Calculated properties

## ZrTeSe, 2D sheet
MACE-MPA-0 (machine-learned potential) results
energy of formation: -1.11 eV per atom

## Ag4WO4 in I4/mmm, (001) surface, 9.7 Å film
LDA results
ionization potential: 5.59 eV

## face-centered cubic Au(001) slab, 14.6 Å film
PBE+D3(BJ) results
remark: doubtful: it includes the strain energy of another functional's geometry
surface energy: 1.53 J/m²
lab value: Au (Fm-3m): mean surface energy 1.39 J/m² (at the melting point)

## CdHgSTe(11-20) slab in P3m1, No. 156, 6.7 Å film
r2SCAN+D4 results
electron affinity: 4.23 eV

## LaNd3Zr4O14 in R-3m
MACE-MPA-0 (machine-learned potential) results
bulk modulus: 166 GPa

## Sr2RuFeO6 in Fm-3m, No. 225, substitutional nitrogen impurity at the oxygen site, 16.7% N
PBE results
remark: not the ground state
spin polarisation near the Fermi level: -13.45 %
largest spin moment on one atom: 2.519 μB

## Sc4InN5(100) slab in I4/m, No. 87, 7.2 Å film
PET-OMAD-S (machine-learned potential) results
surface energy: 1.64 J/m²

## fluorite-type Al2Cu(111) slab in Fm-3m, No. 225, 9.9 Å film
LDA results
density of states within about 0.2 eV of the Fermi level: 0.503 states/eV per atom

## NaGe2N3 in Cmc2_1, No. 36
PBEsol results
volume: 12.2 Å³ per atom

## Ti4Ga3Al in Pmmm, No. 47, substitutional tin impurity at the gallium site (site 1 of 3), 1 in 12
PBE results
density of states within about 0.4 eV of the Fermi level: 0.728 states/eV per atom

## SnSi3(100) slab in Pmma, No. 51, 4.0 Å film, hydrogen-capped
LDA results
electron affinity: 3.42 eV

## Al5PAs3Sb in P1, No. 1, neutral vacancy on the aluminum sublattice (next to 1 As, 2 P and 1 Sb), 30-atom cell, from the pure elements
r2SCAN+D4 results
remark: doubtful: it includes the strain energy of another functional's geometry
defect formation energy: 4.24 eV